Simulation summary

Within HSE06, a Mg$_{Al}$-Mg$_{Al}$ pair in wurtzite AlN (charge 0, spin 1, about Cs symmetry, nucleus: N with 2 Al at 1.87 Å and 2 Mg at 2.02 to 2.19 Å, with the most spin) is found to have an isotropic ¹⁴N hyperfine coupling a of 7.47 MHz, an axial ¹⁴N hyperfine coupling b (A∥ = a + 2b) of 16.5 MHz, a quadrupole coupling eQVzz/h of ¹⁴N of 5.92 MHz, a field-gradient asymmetry η of 0.16, a net spin on the atom (in its Voronoi cell) of 0.715 electrons and a net s spin on the atom (in its PAW sphere) of 0.015 electrons.
Within r²SCAN on HSE06 geometries, a V$_{N}$-C$_{N}$ pair in h-BN (at the measured lattice, charge +1, spin 1/2, about Cs symmetry, nucleus: N with 3 B at 1.41 to 1.47 Å, 2.48 Å from the atom with the most spin) (remark: in a test radical the isotropic part was over 25% off the all-electron value) is found to have an isotropic ¹⁴N hyperfine coupling a of 2.94 MHz and an axial ¹⁴N hyperfine coupling b (A∥ = a + 2b) of 2.57 MHz.